Simulation summary

When the (001) surface of tetragonal (P42/nmc) HfO2 (indexed on the primitive cell, with water at a chemical potential of -1.0 eV from a free molecule's energy at 0 K, lowest termination found) is calculated with r²SCAN+rVV10 (remark: this method missed its lab check), the surface energy is 1.46 J/m².
When the (010) surface of antipolar orthorhombic (Pbca) ZrO2 (long axis a, bare, lowest termination found) is calculated with r²SCAN+rVV10 (remark: not checked against measurements), the surface energy is 1.98 J/m².
When the (010) surface of antipolar orthorhombic (Pbca) Hf0.5Zr0.5O2 (long axis a, with water at a chemical potential of -1.0 eV from a free molecule's energy at 0 K, lowest termination found) is calculated with r²SCAN+rVV10 (remark: this method missed its lab check), the surface energy is 1.20 J/m².